Simulation summary

- gaseous W(CO)5(thf), name: pentacarbonyl(tetrahydrofuran)tungsten: ωB97M-V//ωB97X-D3(BJ) (remark: not checked against measurements) vertical EA 0.32 eV, adiabatic EA with the anion optimized to a complex of weakly interacting fragments 1.07 eV, anion VDE (anion is a weakly bound complex of fragments) 2.43 eV
- gaseous Cr(CO)4(N2), name: tetracarbonyl(dinitrogen)chromium: B2GP-PLYP-D3(BJ)//ωB97X-D3(BJ) (remark: not checked against measurements; this method's vertical and adiabatic electronic energies are in an impossible order, so at least one is poor) vertical EA 1.91 eV
- gaseous MnCp(CO)(PH3), name: carbonyl(cyclopentadienyl)(phosphine)manganese: r²SCAN-D4//ωB97X-D3(BJ) (remark: not checked against measurements; a ground state's spin is unsure) vertical EA 0.44 eV, adiabatic electron affinity 0.89 eV
- gaseous V(NtBu)F3, name: (tert-butylimido)trifluorovanadium: r²SCAN-D4//ωB97X-D3(BJ) (remark: not checked against measurements) vertical EA 0.67 eV, adiabatic electron affinity 1.58 eV, vertical detachment energy (VDE) of the anion 2.23 eV
- gaseous NbI5, name: niobium pentaiodide: CCSD(T)//ωB97X-D3(BJ) (remark: not checked against measurements; probably a little low, as the bonds to iodine come out too short) vertical EA 3.15 eV